Computed values

We ran DFT (LDA) on cubic C4 Hf1 V3 (space group Pm-3m, #221) and found that its electronic DOS in a window of about ±0.4 eV centered on the Fermi energy is 0.510 states/eV per atom, its arithmetic mean of the Voigt and Reuss shear moduli is 218.1 GPa, its modulus of elasticity (Hill average) is 529.2 GPa, its highest Gamma-point phonon wavenumber of the calculated cell is 822.9 cm⁻¹, its E_mix (ref. HfC and VC, both Fm-3m) is 153.4 meV per atom and its ν (Hill average) is 0.214. We ran hybrid DFT (HSE06) on tetragonal Mg4 Nb1 O5 (space group I4/m, #87) and found that its electronic DOS in a window of about ±0.4 eV centered on the Fermi energy is 0.185 states/eV per atom.